Simulation summary

Within RPBE, a Si dangling bond (backed by two N and one O) near the interface of Si4O5N2 on Si(001) (1.9 Å into the amorphous Si4O5N2 from interface 1, total charge 0, reaction: Si-H + NH3 → Si-NH2 + H2) (remark: one path at one site in one model; an end point may not be fully relaxed; the path dips below its start; not checked against measurements) is found to have a total-energy change from initial to final state of -0.21 eV.
Within r²SCAN, a Si dangling bond (backed by two Si and one Ge, a model of the Pb1 centre) near the interface of SiO2 on Si0.75Ge0.25(001) strained to Si (1.0 Å into the Si0.75Ge0.25 from interface 1, total charge -1, reaction: Si-H + H in a bond of the channel → bare Si + H2) (remark: one path at one site in one model; the bonds that change differ from those named; the reactants have a lower arrangement; the products have a lower arrangement; the same calculation in HSE06 missed its lab check) is found to have a total-energy change from initial to final state of 0.15 eV.